| Crystal | Symmetry | Functional | Remark | Result |
|---|---|---|---|---|
| NiAg4TeO6 | P-1 | r2SCAN+U | - | electron effective mass at 10° from [011] 0.29 mₑ; electron effective mass at 12° from [1−11] 0.47 mₑ; mn* at 18° to the bc-plane normal 0.56 mₑ |
| ZnCuBr4 | I-4 | r2SCAN+rVV10 | - | electron effective mass m* 5.30 mₑ |
| Al11Hf5 | P4mm | r2SCAN meta-GGA | - | real relative permittivity (n² − k²) at 633 nm 1.7; ε″(633 nm) 27 |
| Zr4Fe3Ru | P4/mmm | r2SCAN meta-GGA | - | shear modulus 66.1 GPa; tensile modulus 172 GPa; Poisson's ratio 0.30; theoretical density 7.98 g/cm³; bulk modulus under hydrostatic loading 144 GPa; AU 0.91 |
| PdCo3Sc4 | P4/mmm | r2SCAN meta-GGA | - | average Bader volume of Sc 10.8 Å3; average Bader volume of Co 20.6 Å3; average Bader volume of Pd 24.8 Å3 |
| Sn3CuSr | Cmcm | r2SCAN meta-GGA | - | imaginary part of the interband dielectric function at 0.5 eV 56; imaginary part of the interband dielectric function at 0.75 eV 47; imaginary part of the interband dielectric function at 1 eV 32; imaginary part of the interband dielectric function at 1.25 eV 24; imaginary part of the interband dielectric function at 1.5 eV 22; imaginary part of the interband dielectric function at 2 eV 19 |
| Sr3BiI3 | Pm-3m | r2SCAN+rVV10 | - | average net Bader charge per Sr atom 1.48 e; average net Bader charge per Bi atom -1.95 e; average net Bader charge per I atom -0.83 e |
| PbCs2O2 | P-1 | r2SCAN+rVV10 | - | atomic volume 27.6 Å³/atom |
| Ta2CuS4 | P3m1 | r2SCAN+rVV10 | metallic, and in good metals electrons carry most of the heat | bulk-to-shear modulus ratio 1.86; compressional wave velocity 4.11 km s⁻¹; S-wave velocity VS 2.30 km s⁻¹; Debye-averaged speed of sound 2.56 km s⁻¹; Debye temperature 293 K; minimum lattice thermal conductivity 0.72 W/(m K) |
| CeCsP4O12 | P21 | r2SCAN+U | - | formation energy relative to the convex hull 0.0 meV per atom; theoretical density 3.33 g/cm³ |
| BeRaSiO4 | Cm | r2SCAN meta-GGA | - | silicon electric field gradient (Vzz) 0.181 ×10²¹ V/m²; (Vxx − Vyy)/Vzz at the Si site 0.88 |
| InCuY2S4 | Cmcm | r2SCAN shifted to the HSE06 gap | - | refractive index in the long-wavelength limit 2.68; ε_inf 7.20; refractive index n (λ = 589 nm) 2.88; birefringence Δn at long wavelengths 0.016; birefringence at 589 nm 0.125; direct absorption onset at α = 1 μm⁻¹ 1.84 eV |
| Fe5TaTi6 | Immm | r2SCAN meta-GGA | - | tantalum electric field gradient (Vzz) 3.98 ×10²¹ V/m²; (Vxx − Vyy)/Vzz at the Ta site 0.87; magnitude of CQ(Ta) 305 MHz; Ta NQR frequency ν_NQR (highest line) 60.2 MHz |
| CdK2Br2F2 | I4/mmm | r2SCAN+rVV10 | - | ab-plane effective electron mass 0.52 mₑ; effective mass of electrons along the crystallographic c axis 0.36 mₑ |
| Al4GeS7 | Pmn21 | r2SCAN meta-GGA | - | shear modulus 14.1 GPa; tensile modulus 35.8 GPa; Poisson's ratio 0.27; theoretical density 2.34 g/cm³; bulk modulus under hydrostatic loading 25.8 GPa; AU 1.1 |
| IrSc3Y3Ge2 | Amm2 | r2SCAN meta-GGA | - | average net Bader charge per Y atom 1.53 e; average net Bader charge per Sc atom 1.35 e; average net Bader charge per Ir atom -3.82 e; average net Bader charge per Ge atom -2.41 e |
| C13H9N3O | Cc | r2SCAN+rVV10 shifted to the HSE06 gap | - | calculated absorption onset relative to the band gap 0.03 eV; direct absorption onset at α = 10 μm⁻¹ 2.37 eV; direct absorption coefficient at 589 nm 0.00 per μm; η_max of an ideal 0.5 μm thick solar cell (direct transitions only) 14.7 % |
| NaCu2F8 | C2/m | r2SCAN meta-GGA | - | first-neighbor distance r(Cu–F) 1.73 Å; first-neighbor distance r(Na–F) 2.26 Å |
| Pd3Mg | Pmmn | r2SCAN meta-GGA | - | first-neighbor distance r(Mg–Pd) 2.75 Å; shortest Pd–Pd bond length 2.76 Å |
| Al3ZnMg | P21/m | r2SCAN meta-GGA | - | first-neighbor distance r(Zn–Al) 2.56 Å; first-neighbor distance r(Mg–Zn) 2.76 Å |
| SmSrCsCl6 | P-31c | r2SCAN+rVV10 | - | ΔHf -2.67 eV per atom |
| NaAgPb2I6 | R3 | r2SCAN+rVV10 | - | calculated minimum direct band gap 2.71 eV; bandgap calculated with spin–orbit coupling (SOC) 1.69 eV |
| SrMgCu | Immm | r2SCAN meta-GGA | - | ρ × λ (worst axis) 26.3 ×10⁻¹⁶ Ω m² |
| NbSbF10 | P-1 | r2SCAN+rVV10 | - | VB1–VB2 splitting 0.00 eV |
| UTl3Ge2Se6 | C2/m | r2SCAN+rVV10 | - | formation energy relative to the convex hull 29 meV per atom; cohesive energy per atom 3.78 eV per atom; theoretical density 7.45 g/cm³; energy of formation including the spin-orbit interaction -0.634 eV per atom |
| MoOF2 | Immm | r2SCAN+U+rVV10 | - | d ln μ/d ln V of the magnetic moment μ 0.10; bulk modulus under hydrostatic loading 45.8 GPa |
| UAcYO6 | P-31c | r2SCAN meta-GGA | - | average Bader volume of Y 12.8 Å3; average Bader volume of Ac 23.4 Å3; average Bader volume of U 14.4 Å3; average Bader volume of O 16.7 Å3 |
| C12H16Br2MnN8 | C2/c | r2SCAN+rVV10 | - | valence band edge splitting ΔEv between spin channels 1.60 eV; spin splitting between the conduction band edges 0.64 eV |
| CoFe3Sc2 | R-3m | r2SCAN meta-GGA | - | single-crystal elastic constant C11 226 GPa; single-crystal elastic constant C12 74.6 GPa; single-crystal elastic constant C13 74.9 GPa; single-crystal elastic constant C33 246 GPa; single-crystal elastic constant C44 76.5 GPa; single-crystal elastic constant C14 15.7 GPa |
| UHg2TlBr6 | Fm-3m | r2SCAN+U | - | calculated minimum direct band gap 1.04 eV; bandgap calculated with spin–orbit coupling (SOC) 0.92 eV |
| KAu2F7 | C2/c | r2SCAN meta-GGA | - | electron effective mass m* 5.80 mₑ |
| Sn5Sc3 | Fddd | r2SCAN meta-GGA | - | CIELAB lightness L* 79; a* (CIELAB colour) 0.00; b* 2; C* value in CIELAB color space 2 |